Calculated properties

HSE06 predicts that a 2D sheet of Sb3InGa2Se6Te3 (remark: doubtful) has an ionization energy of 4.7 eV.

PBE predicts that the (11-20) surface of Ga2AlAs2Sb in P3m1 (8.3 Å film) has an ionization energy of 4.9 eV.

RPBE gives TiSiC2 (11-20) in P6_3mc, No. 186 (6.4 Å thick) an ionization energy of 3.7 eV.

PBEsol gives scheelite LaNbO4 (001) (5.7 Å thick) an ionization energy of 6.8 eV.

PBE predicts that ordered In0.5Al0.5As0.5Sb0.5 (11-20) in R3m, No. 160 (6.5 Å thick) has an ionization energy of 4.9 eV.

LDA predicts that Al2CO (11-20) in P-6m2, No. 187 (6.9 Å thick) has an ionization energy of 5.5 eV.

In experiments on AlAs (F-43m), the ionisation energy is 6 eV. PBE predicts that cubic AlAs (110) (8.1 Å thick) has an ionization energy of 5.4 eV.

r2SCAN predicts that a 2D sheet of GeBiSbTe4 (remark: doubtful) has an ionization energy of 5.4 eV.

vdW-DF-cx gives the (010) surface of Ga4As3Sb in Cm (6.1 Å film) an ionization energy of 5.1 eV.

r²SCAN+D4 predicts that a sheet of Sb2Se2Te in R-3m (3 layers) has an ionization energy of 5.1 eV.

PBEsol gives BaCdPF (100) in P4/nmm, No. 129 (8.7 Å thick) an ionization energy of 3.6 eV.

PBEsol predicts that KLaTi2O6 (100) in I-42m, No. 121 (10.9 Å thick) has an ionization energy of 6.2 eV.

HSE06 gives a thin film exposing the (11-20) face of InBP2 (film thickness ~7 Å, plane indexed on the ordered lattice, Sb replacing the outermost P atoms) an ionization energy of 5.0 eV.

Experimentally, In2O3 (Ia-3) has an ionisation energy of 8.15 eV. PBE predicts that In2O3 (100) in C2/m, No. 12 (17.4 Å thick) has an ionization energy of 6.3 eV.

revPBE predicts that a 2D sheet of BN in P-6m2, No. 187 (layer count 4) (remark: doubtful) has an ionization energy of 5.8 eV.

r2SCAN gives a 2D sheet of ordered Sb2Se1.5Te1.5 in Cm, No. 8 (layer count 2) (remark: doubtful) an ionization energy of 5.1 eV.

PBEsol predicts that CaLaAlO4 (100) in I4mm, No. 107 (7.4 Å thick) has an ionization energy of 4.6 eV.

PBE gives Na2LiF3 (10-10) in P-3m1, No. 164 (8.2 Å thick) an ionization energy of 6.8 eV.

PBE+D3 predicts that ordered LiGaSe1.5S0.5 (010) in Cm, No. 8 (7.9 Å thick) has an ionization energy of 5.6 eV.

r²SCAN+D3(BJ) gives a 2D sheet of ordered AlSe0.5S0.5 in R3m, No. 160 (layer count 2) an ionization energy of 6.1 eV.

rVV10 predicts that a 2D sheet of HfS2 in P6_3/mmc, No. 194 (layer count 4) has an ionization energy of 6.4 eV.

PBEsol gives the (11-20) surface of InGaAsSb in P3m1 (8.6 Å film) an ionization energy of 4.9 eV.

HSE06@PBE predicts that a 2D sheet of ordered W0.5Mo0.5Te2 has an ionization energy of 4.9 eV.

PBE gives the (100) surface of Sr2HfSnO6 in I4/m (8.7 Å film) an ionization energy of 5.9 eV.